{"compound": "hexagonal Al9BaIr2", "space_group": "P6/mmm", "system": "element: Al", "method": "PBEsol, harmonic", "single-axis r.m.s. vibration amplitude of aluminum at 298 K calculated with the PBEsol functional [Å]": 0.099}
{"compound": "SrMgZn4P4", "space_group": "P-3m1", "method": "r2SCAN, of the electrons alone, at long wavelengths", "index of refraction (n)": 3.177, "n_max − n_min": 0.041}
{"compound": "orthorhombic LiZnAsO4·H2O", "space_group": "Pna21", "method": "r2SCAN meta-GGA", "heat of formation [eV atom⁻¹]": -1.54}
{"compound": "trigonal Ba2H2NNa", "space_group": "P-3m1", "method": "r2SCAN+rVV10 with independent particles and r2SCAN+rVV10's gap, at long wavelengths", "long-wavelength birefringence in the independent-particle approximation": 0.030, "long-wavelength refractive index (IPA)": 2.33}
{"compound": "hexagonal BiCa", "space_group": "P63/mmc", "method": "phonons alone in PBEsol, at 300 K", "electron MFP at 300 K [nm]": 10.8}
{"compound": "tetragonal Ir3Lu2Sc", "space_group": "P4/mmm", "method": "r2SCAN meta-GGA", "magnetization M [Bohr magnetons per atom]": 0.00}
{"compound": "orthorhombic HfNTi", "space_group": "Cmmm", "method": "GGA-PBE", "heat of formation [eV atom⁻¹]": -1.25}
{"compound": "rhombohedral BiCuTe2", "space_group": "R-3m", "method": "HSE06 hybrid DFT", "density [g/cm3]": 8.10}
{"compound": "tetragonal CdZr3", "space_group": "P4/mmm", "method": "linear response in PBEsol", "total EPC strength": 0.56}
{"compound": "tetragonal InLi3", "space_group": "P4/mmm", "method": "DFT-LDA", "magnetization M [Bohr magnetons per atom]": 0.00}
{"compound": "cubic Br3RbTl", "space_group": "Fm-3m", "method": "r2SCAN+rVV10, averaged at 300 K", "average hole effective mass [mₑ]": 0.48}
{"compound": "tetragonal BI4Li", "space_group": "I-4", "method": "r2SCAN+rVV10", "remark": "without LO-TO splitting", "maximum zone-center phonon frequency (no LO-TO splitting) [cm-1]": 506}
{"compound": "orthorhombic GeMg3Pd3Sn2", "space_group": "Imm2", "method": "r2SCAN meta-GGA", "magnetization M [Bohr magnetons per atom]": 0.00}
{"compound": "orthorhombic FHgI", "space_group": "I212121", "method": "HSE06+D3", "calculated E_g (direct) [eV]": 2.75, "density [g/cm3]": 6.52}
{"compound": "trigonal Bi2S2Se", "space_group": "P3m1", "method": "r2SCAN meta-GGA", "magnetization M [Bohr magnetons per atom]": 0.00}
{"compound": "Zr3Mo2TeS9", "space_group": "P312", "method": "r2SCAN+rVV10", "density [g/cm3]": 4.37, "energy above the convex hull of competing phases [meV per atom]": 17, "atomisation energy per atom [eV atom⁻¹]": 5.40}